Simulation summary

r²SCAN run on La2Pt2Sn (Immm, No. 71) finished: E_form = -1.2 eV/atom
r²SCAN run on Li2SiTeO6 (R3, No. 146) finished: E_form = -2.0 eV/atom
r²SCAN run on LaTcO2N (P212121) finished: E_form = -2.1 eV/atom
r²SCAN run on GdFeO3-type lanthanum titanium trioxide finished: E_form = -3.5 eV/atom
r²SCAN run on NaAlThO4 (I4mm, No. 107) finished: E_form = -3.3 eV/atom
GGA-PBE run on CsBaScTe3 (Cmcm) finished: E_form = -1.4 eV/atom
r²SCAN run on CaNiIn3 (Pnma, No. 62) finished: E_form = -0.4 eV/atom
r²SCAN run on ThZrO4 (P4/mmm, No. 123) finished: E_form = -3.8 eV/atom
r²SCAN run on GdRe3B2 (P6/mmm, No. 191) finished: E_form = -0.2 eV/atom
GGA-PBE run on YMgPt2Sn (P3m1, No. 156) finished: E_form = -0.9 eV/atom
r²SCAN+U run on MnNpF6 (Fm-3m, No. 225) finished: E_form = -3.6 eV/atom
r²SCAN run on LiMn2N3 (P3112, No. 151) finished: E_form = -0.6 eV/atom
r²SCAN+rVV10 run on TaSCl3 (P-421m, No. 113) finished: E_form = -1.4 eV/atom
GGA-PBE run on KBiTi2O6 (I4mm, No. 107) finished: E_form = -2.4 eV/atom
r²SCAN run on LiTaRhIn (F-43m, No. 216) finished: E_form = -0.4 eV/atom
r²SCAN run on HfCu2Si2 (I4/mmm, No. 139), spin-paired calculation finished: E_form = -0.4 eV/atom
r²SCAN run on calcium silicofluoride (CaSiF6) (Fm-3m, No. 225) finished: E_form = -3.8 eV/atom [measured: CaSiF6 (tetragonal): formation enthalpy -2824 kJ/mol (298.15 K)]
r²SCAN run on sodium cyanamide (Na2CN2) (C2/m, No. 12) finished: E_form = -0.6 eV/atom
r²SCAN+U run on Sr2FeRhO6 (I4/mmm, No. 139) finished: E_form = -2.1 eV/atom
r²SCAN run on Ti2FeIr4Zn (P4/mmm, No. 123) finished: E_form = -0.7 eV/atom
r²SCAN+U run on V4O5 (C2/m, No. 12) finished: E_form = -2.3 eV/atom
r²SCANh run on Sillén-type BaBiO2Br finished: E_form = -2.1 eV/atom
r²SCAN+rVV10 run on Ra2ZnSb2 (Ibam, No. 72) finished: E_form = -1.0 eV/atom
r²SCAN+U run on CuMnF4 (P2/c, No. 13) finished: E_form = -2.4 eV/atom